We ran r2SCAN+U on monoclinic VTiLi2O4 (P2/m) and found that its mass density is 4.04 g/cc and its formation energy with respect to competing phases is 11 meV per atom.
In experiments on GeTe (Fm-3m), the density is 6.14 g/cm³ (halite). We ran optB86b-vdW on rock-salt germanium telluride and found that its mass density is 6.25 g/cc and its formation energy with respect to competing phases is 14 meV per atom.
We ran r2SCAN on cubic InRhRb2H6 (Fm-3m) and found that its mass density is 4.49 g/cc, its formation energy with respect to competing phases is 77 meV per atom and its crystal binding energy relative to isolated atoms is 2.57 eV per atom.
When monoclinic Ga2Mg3As4 (C2) is calculated with r2SCAN+rVV10, the mass density is 4.05 g/cc, the formation energy with respect to competing phases is 120 meV per atom and the crystal binding energy relative to isolated atoms is 3.15 eV per atom.
We ran r2SCAN+rVV10 on monoclinic NbOI3 (niobium oxytriiodide) (C2) and found that its mass density is 5.19 g/cc, its formation energy with respect to competing phases is 1 meV per atom and its crystal binding energy relative to isolated atoms is 4.00 eV per atom.
When CsGeBr3 (Cmcm) is calculated with r2SCAN+rVV10, the mass density is 4.35 g/cc and the crystal binding energy relative to isolated atoms is 3.09 eV per atom.
We ran r2SCAN on MgB2O4 (I-4) and found that its mass density is 3.16 g/cc, its formation energy with respect to competing phases is 50 meV per atom and its crystal binding energy relative to isolated atoms is 6.35 eV per atom.
When tetragonal BiZr2 (I4/mmm) is calculated with r2SCAN+rVV10, the mass density is 9.19 g/cc, the formation energy with respect to competing phases is -20 meV per atom, the crystal binding energy relative to isolated atoms is 5.28 eV per atom and the electronic density of states at the Fermi level N(EF) is 0.63 per eV per atom.
We ran r2SCAN+rVV10 on Cs2Li3I5 (C2/m) and found that its mass density is 4.04 g/cc, its formation energy with respect to competing phases is 0 meV per atom and its crystal binding energy relative to isolated atoms is 2.91 eV per atom.
When tetragonal Hg2Lu5N5 (I4/mmm) is calculated with r2SCAN+rVV10, the mass density is 11.74 g/cc, the formation energy with respect to competing phases is 148 meV per atom, the crystal binding energy relative to isolated atoms is 5.68 eV per atom and the electronic density of states at the Fermi level N(EF) is 0.08 per eV per atom.
We ran r2SCAN+rVV10 on MgIn2Se4 (Imma) and found that its mass density is 5.31 g/cc, its formation energy with respect to competing phases is 10 meV per atom and its crystal binding energy relative to isolated atoms is 3.47 eV per atom.
When rhombohedral SnAuLi3 (R3m) is calculated with r2SCAN+rVV10, the mass density is 6.66 g/cc, the formation energy with respect to competing phases is 5 meV per atom, the crystal binding energy relative to isolated atoms is 2.91 eV per atom and the electronic density of states at the Fermi level N(EF) is 0.23 per eV per atom.